Computed values

Compound & Symmetry & System & Functional & Calculated VBM–CBM gap [eV] \\
\hline
monoclinic ordered Rb$_{1.5}$Na$_{0.5}$AuSb & Pm, no. 6 & lattice fixed to that of K$_3$NaAu$_2$Sb$_2$ & DSH & 1.61 \\